Computed values

Calculations on the P vacancy (VP) in CdSiAsP (I2₁2₁2₁, #24) with r2SCAN with HSE06 band edges (remark: further charges may be stable) yield a free-to-bound emission linewidth at 300 K (electron capture in charge state 0) of 0.28 eV.
With r2SCAN with HSE06 band edges, we obtain for a Sb substitutional on Ge (SbGe) in Mg₂GeSiN₄ (Pmn2₁, #31) (growth conditions most conducive to defect formation) a formation energy with the Fermi level at midgap of 2.13 eV.
With r²SCAN, we obtain for the (101) surface plane of MgTaIr₂ (I4/mmm, #139) (half a plane of Mg termination above Ir) an out-of-plane displacement of outer magnesium atoms (positive away from the slab centre) of 0.07 Å.
Calculations on the (010) surface of C6H12Cl2GeSe2 (Cmc21) (ending in H over GeCSe2) with r2SCAN+rVV10 yield a mean tensile surface stress (τ11 + τ22)/2 of 0.0 N/m.
Calculations on Cl on S's site in AuAsS (Pca21) with r2SCAN+rVV10 with HSE06 band edges yield a (+1/0) charge transition level above the VBM of 0.52 eV, a (+1/0) charge transition level below the CBM of 0.32 eV, a (0/-1) charge transition level above the VBM of 0.60 eV and a (0/-1) charge transition level below the CBM of 0.24 eV.
Calculations on V_Nb-mediated Pt_Nb diffusion in bcc Nb (Im-3m, #229) with r²SCAN yield a 3D migration barrier of 1.61 eV, an energy at the top of the highest solute-atom jump of 1.61 eV, an Arrhenius activation energy for diffusion of 4.16 eV, an energy of vacancy formation of 2.82 eV and a dopant–vacancy binding energy (positive for a bound pair) of 0.28 eV.
With r2SCAN+rVV10 with HSE06 band edges, we obtain for Cd on Ag's site in AgCdInSe3 (Cm) (in the growth that favours it most) a formation energy with the Fermi level at midgap of -0.07 eV.
With r2SCAN with HSE06 band edges, we obtain for a native O interstitial (Oᵢ) in α-NdB₃O₆ (remark: further charges may be stable) a free-to-bound emission linewidth at 300 K (electron capture in charge state -1) of 0.95 eV.